DFT results

* monoclinic YNi [P2_1/m]: PBEsol DOS within ~0.4 eV of E_F 0.748 states/eV per atom, highest zone-center phonon frequency of the computed cell 188.9 cm-1
* triclinic HfZrSSe2Te [P1]: LDA (remark: doubtful: it includes the strain energy of another functional's geometry) ΔH_f -1.28 eV atom⁻¹
* trigonal Sc2AuGa3 [P3m1]: r2SCAN+SOC ΔH_f -0.76 eV atom⁻¹
* tetragonal NbPt [P4/mmm]: r2SCAN-L DOS within ~0.2 eV of E_F 0.625 states/eV per atom, Fermi velocity averaged over the Fermi surface 5.985 10⁵ m/s
* Cd2YSbO6 [R3]: r2SCAN static dielectric constant ε_0 15.3
* Sn5SSe3Te [R3m], +1.5% uniaxial strain along [0001]: r2SCAN (remark: without LO-TO splitting) highest phonon wavenumber at q = 0 (without LO–TO splitting) 207 cm-1
* orthorhombic Hf2PbSiO8 [Cmm2]: r2SCAN calculated minimum direct band gap 1.851 eV
* SrCdSi [P63/mmc], on the lattice of SrZnSi: PET-OMat-S (machine-learned potential) (remark: without LO-TO splitting) highest phonon wavenumber at q = 0 (without LO–TO splitting) 346 cm-1
* triclinic MgCd3Hg2Se2Te4 [P1]: HSE06 calculated energy band gap 1.13 eV
* trigonal MgZr [P-3m1]: PBEsol (remark: doubtful) Fermi velocity averaged over the Fermi surface 3.109 10⁵ m/s
* monoclinic Na2SnMg2Te4 [C2/m]: r2SCAN average Na-site bond length (8 nearest neighbors) 3.591 Å
* tetragonal InSb (indium antimonide) [I4_1/amd]: HSEsol (remark: doubtful: it relaxed to a cell whose proportions differ from the given one's by over 8%) DOS within ~0.2 eV of E_F 0.396 states/eV per atom, Fermi velocity averaged over the Fermi surface 13.36 10⁵ m/s